DFT results

MnWO4 (C2/c) / r2SCAN+U / electron effective mass along the b axis 3.2 mₑ / me* at 3° from c 3.8 mₑ / effective mass of conduction electrons along a direction inclined 3° to the reciprocal lattice vector a* 14 mₑ
In2SnBi3 (#11) / r2SCAN+rVV10 / plasma frequency 5.79 eV / root mean square (RMS) electron velocity on the Fermi surface 8.98 ×10⁵ m/s / electrical resistivity times electron MFP 14.0 ×10⁻¹⁶ Ω m² / minimum unscreened plasma frequency 5.12 eV / largest principal plasma frequency 6.26 eV / ρλ product along the best axis 12.2 ×10⁻¹⁶ Ω m²
Ba8Bi5I (I-4) / r2SCAN+rVV10 / volume 42.7 A^3/atom
V3Cr3Si2 (#155) / r2SCAN meta-GGA / imaginary part of the interband dielectric function at 3 eV 24 / imaginary part of the interband dielectric function at 5 eV 8.9